Computed values

compound  symmetry  case  functional  result
PbSiC2  P3m1  neutral Va(Pb) (site 1 of 2), 32-atom cell, from the pure elements  DFT-PBEsol  defect formation enthalpy ΔHf -3.35 eV
zirconium niobium molybdenum nitride (Zr2NbMoN4)  Pmm2  neutral Va(Zr) (site 2 of 2), 32-atom cell  DFT-r2SCAN  near-Fermi-level density of states (DOS, window half-width ≈ 0.4 eV) 0.337 states/eV per atom
Ta5NbW6 intermetallic  Cm  -  DFT-PBE  near-Fermi-level density of states (DOS, window half-width ≈ 0.4 eV) 0.696 states/eV per atom; ΔE_mix vs. Amm2 NbW and Amm2 TaW -4.840 meV atom⁻¹
Sn3SeTe2(10-10)  P-3m1  11.3 Å film  DFT (LDA)  EA 4.52 eV